Within SevenNet-0 (machine-learned potential), Al2BInP2Sb2 in Pmm2, #25 is found to have a mixing energy relative to InBAl2Sb4 and InBAl2P4 in the Pmm2 structure of 82.45 meV atom⁻¹.